DFT results

When the (112) surface of Pt2Si (I4/mmm) (axes: 4.0 × 4.0 × 6.0 Å) is calculated with RPBE//rev-vdW-DF2 (remark: not checked against measurements), the electron work function is 5.1 eV. In the lab, Pt2Si (I4/mmm) shows a work function of 5.6 eV. When the gas-phase dissociative electron attachment e⁻ + NiCp(allyl) → NiCp + allyl⁻ is calculated with ωB97M-V//ωB97X-D3(BJ) (remark: not checked against measurements), the thermodynamic threshold (T = 0 K) is 2.33 eV. When SiCl$_4$ + Al(C$_2$H$_5$)$_3$ → SiCl$_3$CH$_2$CH$_3$ + Al(C$_2$H$_5$)$_2$Cl (gas-phase ligand exchange) is calculated with ωB97X-D3(BJ), the new Si–C bond length in the first product is 1.84 Å, the Mayer bond order between the newly bonded Si and C atoms in the first product is 1.13, the Hirshfeld charge of Si in the first product is 0.36 e, the new Al–Cl bond length in the second product is 2.11 Å, the Mayer bond order between the newly bonded Al and Cl atoms in the second product is 1.14 and the Hirshfeld partial charge q(Al) in the second product is 0.56 e. We ran r²SCAN+rVV10 on wurtzite GaN with Ca on 4.17% of the cation sites and Nb on 2.08% of the cation sites (stress-free, one quasi-random Ga45Ca2NbN48 cell) and found that its ECN of N is 3.9 and its mean bond distance of N to its bonded neighbours is 1.951 Å.